Calculated properties

AK13 gives PbZrO₃ in Amm2 (uniaxial strain ε = -1.5% along [001]) an effective mass of electrons of 0.44 m0. DFT-r2SCAN predicts that CaCo₃SiGe₃O₁₂ in R-3 (remark: doubtful) has an effective mass of electrons of 6.70 m0. DFT-PBEsol predicts that Sr₂SiCN₄ in C2/m ((001) plane strained biaxially by -2.4%) has an effective mass of electrons of 0.57 m0. r²SCAN+D3(BJ) gives C₃H₃BrN₂O₃ in P2₁/m ((001) plane strained biaxially by +1%) (remark: doubtful) an effective mass of electrons of 4.89 m0. DFT-PBEsol gives BiMoN₃ in Ama2 (uniaxial strain ε = +1% along [100]) an effective mass of electrons of 0.37 m0. rVV10 gives C3H12InN in R3m (remark: doubtful) an effective mass of electrons of 1.75 m0. rVV10 predicts that C₅H₈Se₃ in C2/c has an effective mass of electrons of 1.90 m0. DFT-r2SCAN gives Sr₃CaO₁₂ in C2 ([010]–[001] shear strain: +5.4%) an effective mass of electrons of 1.39 m0. HLE17 gives Cs3VO4 in Imm2 an effective mass of electrons of 3.27 m0. rev-vdW-DF2 gives WSe2 in P-6m2 an effective mass of electrons of 0.51 m0. DFT (LDA) gives Pb₂AlTaO₆ in P4/mmm (remark: doubtful) an effective mass of electrons of 0.40 m0. rVV10 gives C10H14O4Pt in P-1 (at 4 GPa) (remark: doubtful: the cell isn't fully relaxed) an effective mass of electrons of 2.53 m0. vdW-DF-cx predicts that orthorhombic CdP₂ (under 3 GPa pressure) has an effective mass of electrons of 0.48 m0. DFT-HSE06 gives Lu₂TaN₃O in Immm an effective mass of electrons of 0.25 m0. DFT-PBEsol gives BaAl₂ZrO₆ in I-42m an effective mass of electrons of 2.14 m0. DFT-r2SCAN gives HfZrSn₂S₈ in C2/m ((001) in-plane biaxial strain of +2.4%, no out-of-plane cell relaxation) an effective mass of electrons of 0.23 m0. LAK gives a freestanding sheet of Sb₂SeS₂ an effective mass of electrons of 0.25 m0. r²SCAN+D3(BJ) predicts that ZrSnPtS6 in P3m1 (+1% biaxial strain in the (0001) plane) has an effective mass of electrons of 0.60 m0. DFT-PBEsol gives PbAl2S4 in I422 an effective mass of electrons of 0.27 m0. DFT-r2SCAN gives LaY₃Hf₄O₁₄ in R-3m an effective mass of electrons of 0.67 m0. DFT-r2SCAN gives NaAu₃HfTe₄ in P-43m ((001) plane strained biaxially by +1.2%) an effective mass of electrons of 0.14 m0. DFT-PBEsol gives SrAl₂ZrO₆ in R32 (at the lattice parameters of BaAl₂ZrO₆) an effective mass of electrons of 1.10 m0. DFT-PBEsol gives Sr₃Al₂O₆ in I4/mmm ((100) in-plane biaxial strain of +2.4%, no out-of-plane cell relaxation) an effective mass of electrons of 0.50 m0. DFT (LDA) gives SnPbCd₂Br₄I₄ in P-1 an effective mass of electrons of 0.33 m0. DFT-r2SCAN predicts that Al₂B₄As₃PSb₂ in Cm (ε = +3% along [010], all other strain components zero) has an effective mass of electrons of 0.15 m0. BEEF-vdW predicts that KGaPbS4 in I-4 (on the lattice of KGaSnS4) has an effective mass of electrons of 0.79 m0. TASK predicts that COTe in R3m (-1% uniaxial strain along [11-20]) (remark: doubtful) has an effective mass of electrons of 1.70 m0. GAM gives Ga₄In₄P₅As₃ in Pmm2 an effective mass of electrons of 0.05 m0. DFT-r2SCAN gives BaHfS4 in C2/c (remark: doubtful: two programs disagree under PBEsol) an effective mass of electrons of 2.17 m0. DFT-HSE06 predicts that PbHg₃S₄ in P-43m has an effective mass of electrons of 0.42 m0. DFT-PBEsol gives LaLuO3 in P3m1 (+0.75% uniaxial strain along [11-20]) an effective mass of electrons of 1.07 m0. DFT-PBEsol gives KTaO₃ in Pm-3m ((110) plane strained biaxially by +1%) an effective mass of electrons of 0.39 m0. When unstrained KTaO3 (perovskite, Pm-3m) is measured, the electron mass is 0.8 m_e (density-of-states, Seebeck coefficient).